Crystal & Space group & Theory & Remark & ΔE$_{mix}$ vs. P3m1 In$_{3}$P$_{2}$As and P3m1 In$_{3}$Sb$_{2}$As [meV per atom] \\
\hline
As2 In6 P3 Sb1 & No. 156 & PET-OMAD-S+D3(BJ) (machine-learned potential) & doubtful: the cell and its end members may not have kept one structure & 15.44 \\
As2 In6 P1 Sb3 & No. 156 & PET-OMAD-S+D3(BJ) (machine-learned potential) & doubtful: the cell and its end members may not have kept one structure & 17.07 \\